Computed values

- Ba2AlNbO6 in #225, at 1.5 GPa: r²SCAN lowest optical phonon frequency at Γ (imaginary shown as negative) 141.5 cm⁻¹, average high-frequency dielectric constant 4.534, directionally averaged long-wavelength refractive index 2.129, birefringence n_∥ − n_⊥ relative to the optic axis 0.000
- YPd2Ga in #194, at 9 GPa: SCAN D(E) averaged from about 0.2 eV below to about 0.2 eV above E_F 0.506 states/eV per atom
- PbZnS2 in Pmn21, at 1 GPa: HSE calculated E_gap 1.12 eV
- NbNiIrPt in #47: PET-OMat-S (machine-learned potential) volume per atom 14.6 Å³ per atom
- PbMgSSe in #12: r²SCAN volume per atom 23.4 Å³ per atom
- Ir4RhAl5 in #83: GGA-PBEsol ρ(300 K) 5.7 μΩ cm
- NaBe4As3 in #123: r2SCAN0 calculated minimum direct band gap 2.521 eV
- GaAl2N2As in #4: N12 heat of formation -0.59 eV/atom